Computed values

Within r2SCAN+D3(BJ), SrCaN (P2/m) (1 + 1 superlattice) is found to have a density of states within about 0.4 eV of the Fermi level of 0.285 states/eV per atom.
Cr₂RhCo (Fm-3m) was studied in PBE, where its density of states within about 0.4 eV of the Fermi level equals 1.133 states/eV per atom, its spin polarisation near the Fermi level equals 68.69 % and its largest spin moment on one atom equals 1.954 μB.
Within PW91, TaW₂ (Fmmm) is found to have a density of states within about 0.4 eV of the Fermi level of 0.478 states/eV per atom.
MnFeCoNi₂ (Pc) ((2+2) SL) was studied in r²SCAN, where its density of states within about 0.4 eV of the Fermi level equals 0.780 states/eV per atom, its spin polarisation near the Fermi level equals -61.87 % and its largest spin moment on one atom equals 3.486 μB.
TaNbSi₂C₄ (P3m1) ((2+2) SL) was studied in WC, where its density of states within about 0.4 eV of the Fermi level equals 0.374 states/eV per atom.
Within PBE, Fe₂CoAu (Pmmm) is found to have a density of states within about 0.4 eV of the Fermi level of 0.827 states/eV per atom, a spin polarisation near the Fermi level of -56.38 % and a largest spin moment on one atom of 2.706 μB.
Within PBE, PtRuNi₂Si₂Ge₂ (Pm) ((1+1) SL) is found to have a density of states within about 0.4 eV of the Fermi level of 0.363 states/eV per atom.
Within PBEsol, Pt₂CuAl (P4/mmm) is found to have a density of states within about 0.4 eV of the Fermi level of 0.199 states/eV per atom.
Within r²SCAN, In₂Al₂PNSb₂ (P3m1) ((1+1) SL) is found to have a density of states within about 0.4 eV of the Fermi level of 0.124 states/eV per atom.
Ni4Co (I4/m) was studied in revTPSS, where its density of states within about 0.4 eV of the Fermi level equals 1.228 states/eV per atom, its spin polarisation near the Fermi level equals -69.47 % and its largest spin moment on one atom equals 1.745 μB.
TiWAlC (P63mc) was studied in PBE, where its density of states within about 0.4 eV of the Fermi level equals 0.419 states/eV per atom.
FeCoPdPtB₄ (Pm) ((1+1) SL) was studied in PW91, where its density of states within about 0.4 eV of the Fermi level equals 0.308 states/eV per atom.